Compound, Method, Remark, ΔE(terrace → step foot) [eV]
single Hf atom adsorbed at the B step edge (triangular microfacet) of Cu(111), DFT-PBEsol, "the adatom is metastable, as it's lower once it enters or rearranges the surface", -1.161
a single Nb adatom at a close-packed step of Ni(100), r2SCAN+rVV10, "the adatom is metastable, as it's lower once it enters or rearranges the surface", -0.478
Sn monomer at a close-packed step on Ta(110), r2SCAN+rVV10, the program warned about an electronic state; the slab's magnetism may be an artefact, -1.053
In monomer at an A step (square microfacet) on Re(0001), r2SCAN+rVV10, -, -0.794